Computed values

Within GGA-PBEsol, PtNi2Ge4 in R-3m (+1.2% biaxial strain in the (0001) plane) is found to have a theoretical band gap of 0.00 eV.

Ge2TiCl7F in Cm was studied in DFT-LDA (remark: doubtful), where its average electron effective mass equals 1.77 m_e.

Mg4HgS5 in I-4 was studied in r²SCAN, where its atomic volume equals 23.2 Å^3/atom.

Within B3PW91, Ag2HgSnS2Se2 in Amm2 (remark: doubtful) is found to have an extinction coefficient k at 589 nm of 0.428.